Simulation summary

Task: estimate the HSE12s result for a (10-11)-oriented surface of Ag<sub>4</sub>In in R-3m, No. 166 (7.7 Å slab).
Answer: work function 3.96 eV

Task: estimate the HSE06 result for a (100)-oriented surface of Zr<sub>2</sub>Rh<sub>2</sub>In in P4/mbm, No. 127 (3.7 Å slab).
Answer: work function 3.59 eV

Task: estimate the vdW-DF2 result for the (110) surface of WRhPt in I4mm (9.7 Å film).
Answer: work function 5.22 eV

Q: What does HSE06 give for a (100) film of V3Rh7 (about 13 Å thick ({110} on the underlying cubic axes), with Au for the outermost Rh)?
A: The work function is 4.26 eV.